With PBE0-1/3, we obtain for CsNa2Sb in Fm-3m, no. 225 a theoretical direct gap Eg,dir of 2.390 eV.
Calculations on CsRbSn2O3 in R-3m, no. 166 (P = 3 GPa) with HSE06 yield a theoretical direct gap Eg,dir of 1.478 eV.